DFT results

When the initial uptake of bis(ethylcyclopentadienyl)ruthenium with no inhibitor on uncovered Ru(0001) vs. GaN(0001) with fractional coverages of 0.75 for OH and 0.25 for H₂O on the outermost Ga sites (precursor at 10 Pa) is calculated with transition-state theory on r2SCAN+rVV10 (no better than guessing on published processes) (remark: this method missed its lab check on sticking probabilities; first steps on ideal surfaces, not a film's selectivity; the slab has a lower form; this approach missed its lab check on selectivity; uptake on GaN may be too low; uptake on Ru(0001) may be too high), the log10 of the uptake selectivity for Ru(0001) over GaN (ratio of rates) at 150 °C is 25.5, the log10 of the uptake selectivity for Ru(0001) over GaN (ratio of rates) at 250 °C is 21.7 and the log10 of the uptake selectivity for Ru(0001) over GaN (ratio of rates) at 350 °C is 19.0.